{"formula": "a-InGaZnO₄ at a low density of 5.24 g/cm³", "case": "O atom (bonded to 1 In, 1 Ga and 1 Zn; 3.29 Å from the defect) at an O vacancy holding one H (charge -1; as H on metal; the missing O was bonded to 1 Ga and 2 Zn; nearest metals Zn at 1.6 Å, Ga at 1.7 Å, Zn at 2.1 Å, Zn at 2.8 Å and Zn at 3.7 Å)", "xc": "LAK on r²SCAN geometries", "remark": "such values missed their lab check; a learned potential made the glass; it may ionize in a larger cell; metals trap two of the electrons, and in HSE06 such forms are almost never as stable as charge +1", "electric quadrupole coupling constant C_Q of the O-17 nucleus [MHz]": 4.07}